First-principles data

ordered Ga0.2Al0.8Sb (R3m), under biaxial strain of +1.5% in the (0001) plane by GGA-PBE => energy relative to the unstrained cell 4.435 meV/atom, mean in-plane stress, positive in tension 1.548 GPa
RbBSe3 (P21/c), +1.6% equibiaxial strain in (100), other strain components zero by PET-OMAD-S (machine-learned potential) => energy relative to the unstrained cell 1.976 meV/atom, mean in-plane stress, positive in tension 0.699 GPa
ScCoSi (Pnma), -0.75% uniaxial strain along [100] by GGA-PBEsol => energy relative to the unstrained cell 0.396 meV/atom, uniaxial stress, positive in tension -1.302 GPa
hexagonal La2O3, under +2.25% shear between [1-100] and [11-20] by GGA-PBEsol => energy relative to the unstrained cell 1.086 meV/atom, shear stress 0.967 GPa
PtSSe (C2/m), +3% biaxial strain in the (010) plane by PBE+D3(BJ) => energy relative to the unstrained cell 12.95 meV/atom, mean in-plane stress, positive in tension 3.527 GPa
R-Nb2O5, under biaxial strain of -1% in the (001) plane by DFT-LDA => energy relative to the unstrained cell 3.617 meV/atom, mean in-plane stress, positive in tension -4.296 GPa
ordered Sn0.5Si0.5O2 (Cmmm), under biaxial strain of +2.4% in the (010) plane by MACE-MPA-0 (machine-learned potential) => energy relative to the unstrained cell 23.22 meV/atom, mean in-plane stress, positive in tension 14.41 GPa
ordered CdSe0.5Te0.5 (P3m1), under uniaxial strain of -3% in the [1-100] direction by GGA-PBEsol => energy relative to the unstrained cell 3.604 meV/atom, uniaxial stress, positive in tension -1.157 GPa
WMoO6 (Pc), +3.6% shear strain between [001] and [010] by r2SCAN meta-GGA => energy relative to the unstrained cell 1.966 meV/atom, shear stress 1.287 GPa
CsRbO (F-43m), under biaxial strain of -0.5% in the (001) plane by GGA-PBEsol => energy relative to the unstrained cell 0.395 meV/atom, mean in-plane stress, positive in tension -0.365 GPa
TaNbRu2 (P4/mmm), +2.25% biaxial strain in the (001) plane by GGA-PBEsol (remark: doubtful) => energy relative to the unstrained cell 15.06 meV/atom
CoPt2NiSi4 (Pm), -3% biaxial strain in the (010) plane, other dimensions held by r2SCAN meta-GGA (remark: doubtful) => energy relative to the unstrained cell 35.46 meV/atom
Al3V3N8 (P-6), under uniaxial strain of +1.6% in the [1-100] direction by MACE-MPA-0 (machine-learned potential) => energy relative to the unstrained cell 1.059 meV/atom, uniaxial stress, positive in tension 1.773 GPa
ideal beta-cristobalite SiO2, under uniaxial strain of -2.4% in the [111] direction by non-SCC DFTB (tight binding) => energy relative to the unstrained cell 6.222 meV/atom, uniaxial stress, positive in tension -5.077 GPa
NbW3 (P4/mmm), under +4.5% shear between [100] and [001] by PET-OMAD-S (machine-learned potential) => energy relative to the unstrained cell 9.885 meV/atom, shear stress 4.404 GPa
Cu (Fm-3m), under uniaxial strain of +3% in the [111] direction by GFN1-xTB (tight binding) => energy relative to the unstrained cell 1.666 meV/atom, uniaxial stress, positive in tension 1.560 GPa
zincblende ZnTe, +3% strain along [110], no Poisson relaxation by MACE-MPA-0 (machine-learned potential) => energy relative to the unstrained cell 6.245 meV/atom, uniaxial stress, positive in tension 2.161 GPa
TiSn2S3Se3, nanosheet, ε = +1% along the shortest lattice translation, zero transverse strain by r2SCAN meta-GGA => energy relative to the unstrained cell 0.702 meV/atom, uniaxial stress, positive in tension 0.646 N/m
Mo3P (I-42m), under uniaxial strain of -0.75% in the [001] direction by PET-OMat-S (machine-learned potential) => energy relative to the unstrained cell 0.606 meV/atom, uniaxial stress, positive in tension -1.851 GPa
CuAlAsI, sheet, +4.8% biaxial strain in its plane by GGA-PBE (remark: doubtful) => energy relative to the unstrained cell 25.96 meV/atom
ordered Hf0.5Zr0.5Se2 (I-4m2), under uniaxial strain of -1.5% in the [001] direction by GGA-PBE => energy relative to the unstrained cell 0.603 meV/atom, uniaxial stress, positive in tension -0.457 GPa
MoC (P3m1), under biaxial strain of +3% in the (0001) plane by PET-OMat-S (machine-learned potential) => energy relative to the unstrained cell 32.50 meV/atom, mean in-plane stress, positive in tension 13.89 GPa
PbSn2SSe2 (P-3m1), under biaxial strain of -3.6% in the (11-20) plane by PET-OMat-S (machine-learned potential) => energy relative to the unstrained cell 19.85 meV/atom, mean in-plane stress, positive in tension -3.367 GPa
V2W3C2N3 (Pm), under biaxial strain of +1.5% in the (001) plane by DFT-LDA (remark: doubtful) => energy relative to the unstrained cell 11.77 meV/atom
ordered In1.5Ga0.5O3 (R3), under biaxial strain of -1.2% in the (11-20) plane by PET-MAD-S 1.6 (machine-learned potential) => energy relative to the unstrained cell 3.146 meV/atom, mean in-plane stress, positive in tension -3.547 GPa
rutile TiO2 (P42/mnm), -3% biaxial strain in the (110) plane by DFT-LDA => energy relative to the unstrained cell 41.43 meV/atom, mean in-plane stress, positive in tension -22.80 GPa
Nb5C2N3 (R-3m), under biaxial strain of +2% in the (10-10) plane by GGA-PBE => energy relative to the unstrained cell 14.12 meV/atom, mean in-plane stress, positive in tension 10.07 GPa
InAlO3 (R32), +2% equibiaxial strain in (10-10), other strain components zero by SevenNet-l3i5+D3(BJ) (machine-learned potential) => energy relative to the unstrained cell 10.85 meV/atom, mean in-plane stress, positive in tension 7.814 GPa
ZrSi2N4 (Pm), +2% strain along [100], no Poisson relaxation by GGA-PBE => energy relative to the unstrained cell 2.715 meV/atom, uniaxial stress, positive in tension 3.662 GPa
Zn3InGaO6 (R3m), -3% uniaxial strain along [0001] by PET-MAD-S 1.6 (machine-learned potential) => energy relative to the unstrained cell 6.187 meV/atom, uniaxial stress, positive in tension -5.569 GPa
AgO (P42/mmc), +1.5% equibiaxial strain in (001), other strain components zero by PET-OMat-S (machine-learned potential) => energy relative to the unstrained cell 3.876 meV/atom, mean in-plane stress, positive in tension 2.628 GPa
NiSbS (P213), +2.4% biaxial strain in the (001) plane, other dimensions held by MACE-MPA-0 (machine-learned potential) => energy relative to the unstrained cell 14.52 meV/atom, mean in-plane stress, positive in tension 5.023 GPa